{"compound": "pyrochlore lutetium stannate", "method": "r2SCAN, of the electrons alone, at long wavelengths", "Δn": 0.000, "index of refraction (n)": 2.015}
{"compound": "tetragonal BeSn₂Si₂O₇", "space_group": "P4̄2₁m", "method": "r2SCAN, of the electrons alone, at long wavelengths", "Δn": 0.052, "index of refraction (n)": 1.997}
{"compound": "monoclinic ZnSc₃InGa₄TiO₁₅", "space_group": "C2", "method": "r2SCAN, of the electrons alone, at long wavelengths", "Δn": 0.109, "index of refraction (n)": 2.005}